Simulation summary

r2SCAN run on Nb₂WVO₈ (space group Cmm2, no. 35), -4.5% biaxial strain in the (001) plane, other dimensions held finished: average distance from each atom to its closest neighbor = 1.901 Å, shortest W–neighbor distance in the first coordination shell = 1.891 Å, longest W bond length in the first coordination shell = 2.041 Å
PBE run on In₃Ga₂P₅ (space group I4̄m2, no. 119), +2.4% uniaxial strain along [100], other dimensions held finished: average distance from each atom to its closest neighbor = 2.503 Å, shortest P–neighbor distance in the first coordination shell = 2.433 Å, longest P bond length in the first coordination shell = 2.586 Å
PBE run on tantalum monoboride (TaB) (space group Fm3̄m, no. 225), on the lattice of TaC finished: average distance from each atom to its closest neighbor = 2.239 Å, average distance from the B site to its 6 nearest neighbors = 2.239 Å
PBEsol run on Zn₂SbI (space group P6̄m2, no. 187), on the lattice of Zn2AsI finished: average distance from each atom to its closest neighbor = 2.731 Å, average distance from the Sb site to its 6 nearest neighbors = 2.666 Å
PBEsol run on WSSe, sheet finished: average distance from each atom to its closest neighbor = 2.455 Å, geometric thickness (center to center of the outermost atoms) = 3.344 Å, lattice parameter a = 3.170 Å, average distance from the W site to its 6 nearest neighbors = 2.481 Å
PBE run on CdZnTe2 (space group R3m), +2% uniaxial strain along [11-20], other dimensions held finished: average distance from each atom to its closest neighbor = 2.736 Å, shortest Te–neighbor distance in the first coordination shell = 2.684 Å, longest Te bond length in the first coordination shell = 2.867 Å
PBEsol run on YZrTaV (space group Pmm2, no. 25), on the lattice of ScZrTaV finished: average distance from each atom to its closest neighbor = 2.812 Å, average distance from the Y site to its 14 nearest neighbors = 3.103 Å
PBE run on LaAl₂B (space group P6₂22, no. 180), +2% uniaxial strain along [11-20], other dimensions held finished: average distance from each atom to its closest neighbor = 2.444 Å, shortest B–neighbor distance in the first coordination shell = 2.211 Å, longest B bond length in the first coordination shell = 2.227 Å
PBEsol run on nickel monotelluride (NiTe) (space group P6₃/mmc, no. 194), on the lattice of CrTe finished: average distance from each atom to its closest neighbor = 2.760 Å, average distance from the Ni site to its 8 nearest neighbors = 2.810 Å
PBEsol run on tungsten disulphide (WS₂), freestanding sheet, +0.5% uniaxial strain in its plane, at right angles to a shortest lattice vector finished: average distance from each atom to its closest neighbor = 2.399 Å, geometric thickness (center to center of the outermost atoms) = 3.131 Å, shortest W–neighbor distance in the first coordination shell = 2.399 Å, longest W bond length in the first coordination shell = 2.403 Å, transverse in-plane strain ε_trans = -0.100 %
PBE run on AuZr₂ (space group I4/mmm, no. 139), on the lattice of CuZr2 finished: average distance from each atom to its closest neighbor = 2.908 Å, average distance from the Au site to its 12 nearest neighbors = 3.017 Å
PBE run on copper disulphide (CuS₂) (space group Pnnm, no. 58), +1.5% uniaxial strain along [100], other dimensions held finished: average distance from each atom to its closest neighbor = 2.180 Å, shortest S–neighbor distance in the first coordination shell = 2.038 Å, longest S bond length in the first coordination shell = 2.038 Å
PBEsol run on AgBiCr2O8 (space group I-4), +1.8% shear strain between [100] and [001] finished: average distance from each atom to its closest neighbor = 1.787 Å, shortest Ag–neighbor distance in the first coordination shell = 2.419 Å, longest Ag bond length in the first coordination shell = 2.499 Å
PBE run on ZrWSi₄ (space group F222, no. 22), on the lattice of TiWSi4 finished: average distance from each atom to its closest neighbor = 2.513 Å, average distance from the Zr site to its 14 nearest neighbors = 2.823 Å
PBEsol run on MgCd₂S₂Se (space group P3m1, no. 156), on the lattice of MgZn2S2Se finished: average distance from each atom to its closest neighbor = 2.379 Å, average distance from the Cd site to its 4 nearest neighbors = 2.436 Å
PBEsol run on gamma-ferrous orthosilicate (space group Fd3̄m, no. 227), on the lattice of Pd2SiO4 finished: average distance from each atom to its closest neighbor = 1.840 Å, average distance from the Fe site to its 6 nearest neighbors = 2.202 Å